Calculated properties

Task: estimate the DFT (r2SCAN) result for W-site Sn at the symmetric tilt grain boundary with (112) boundary plane and [1-10] tilt axis in C11b WSi2 (replacing the least crowded tungsten atom, one solute atom for every 0.82 nm²) (remark: not checked against measurements).
Answer: segregation energy from a substitutional site in bulk WSi2 (negative if bound) -2.56 eV